DFT results

formula & space group & case & method & remark & result \\
\hline
Mg2Ni3Pt & R-3m & - & DFT-r2SCAN & the magnetic order is undecided & largest local moment 0.46 μB; μ_0M_s 0.15 T; absolute spin polarisation at the Fermi level 49 %; ferromagnetic stabilization energy relative to the lowest competing magnetic order 2 meV per magnetic atom \\
BaTi3O7 & C2/c & - & derived from the study of a defect (r²SCAN, against HSE06's band edges), and from the study of self-trapping (r²SCAN, with the carrier's self-interaction removed) & - & reaction energy for replacement of a hole by a proton -1.98 eV \\
Sr4NiPd3B4N4 & Pm & - & DFT-r2SCAN & - & volume per atom 16.2 Å³ per atom \\
ordered CuAlTe0.3S1.7 & Pm & - & SCAN & - & volumetric mass density 3.92 g cm⁻³ \\
Ba5Ta24SiO66 & P1 & - & DFT-r2SCAN & - & volume per atom 13.4 Å³ per atom \\
HgZn5O6 & P31m & - & r²SCAN+rVV10 & - & heat of formation -1.42 eV/atom \\
Li2PdCu & Fm-3m & face: (1 0 0) & a learned potential, on slabs that it relaxed and DFT didn't & - & area-weighted surface energy of the Wulff shape (MLIP-relaxed slabs, no DFT relaxation) 1.02 J/m^2; surface area share of the dominant form in the equilibrium morphology (slabs relaxed by ML potential, not DFT) 70 %; Wulff shape flatness (MLIP-relaxed slabs, no DFT relaxation) 1; elongation of the Wulff polyhedron based on surface slabs relaxed by a machine-learned force field instead of DFT 1; equilibrium morphology sphericity (slabs optimised by ML potential, not by DFT) 0.95; Wulff area fraction of {100} from slabs relaxed with a machine-learned potential and not with DFT 1 % \\
Ba8GdZrTi5TaO24 & Cm & - & DFT-r2SCAN & - & volumetric mass density 6.40 g cm⁻³; E_compound − E_competing phases 13 meV atom⁻¹; E_coh 6.56 eV/atom \\
ZnTiV2O8 & C2/m & - & DFT-HSE06 & - & calculated band gap Eg 3.70 eV \\
SnGe25Si14 & P-4 & (210) surface & DFT-r2SCAN & may be polar & surface energy 1.32 J/m^2 \\
Ba2CaSi2O5Br4 & P4212 & - & DFT-r2SCAN & - & volume per atom 24.8 Å³ per atom \\
MgTi3Ta2C6 & C2/m & - & DFT-r2SCAN & - & volume per atom 10.7 Å³ per atom \\
BaNi3Co2O10 & Cmcm & spin-paired calculation & r²SCAN+U+rVV10 & - & volume per atom 13.0 Å³ per atom \\
CdGa4O7 & C2/c & - & DFT-r2SCAN & - & volumetric mass density 5.26 g cm⁻³; E_compound − E_competing phases 15 meV atom⁻¹; E_coh 4.63 eV/atom \\
Cs6Li5AlAs2Te2Se2 & Pma2 & - & r²SCAN+rVV10 & - & volume per atom 30.2 Å³ per atom \\
Zr2As & I4/mmm & - & a learned potential, on a structure that the potential relaxed and DFT didn't & - & volume after relaxation with a machine-learning interatomic potential instead of DFT 19.31 Å³ per atom; formation energy from a machine-learning potential on its own relaxed structure without DFT relaxation -0.997 eV/atom; ML-potential decomposition energy (negative if stable, structure relaxed by the potential and not by DFT) 51 meV atom⁻¹ \\